crystal  symmetry  method  result
Pt₄La₄Sr  I4/m  SevenNet-l3i5 (machine-learned potential)  ΔEf -1.05 eV atom⁻¹
Zn₂Ni₃Mn  P3̄m1  MACE-MPA-0 (machine-learned potential)  bulk modulus K 147 GPa